DFT results

- Li3LaBi2 [P-3m1], (10-10) surface, 16.2 Å film: GGA-PBEsol electron affinity 3.66 eV
- LiNbO3-type MgSiO3, (11-20) surface plane, t_film = 9.7 Å: r2SCAN+rVV10 electron affinity 2.47 eV
- InGaPAs [P3m1], (11-20) surface, 8.1 Å film: PW91 electron affinity 3.67 eV
- monoclinic FeSiO3 [C2/c], (001) surface plane, t_film = 9.9 Å: r2SCAN+rVV10 electron affinity 4.61 eV